Task: estimate the r2SCAN+rVV10 result for Cu<sub>2</sub>HfNiTe<sub>8</sub> (#164).
Answer: atomic volume 25 Å³ per atom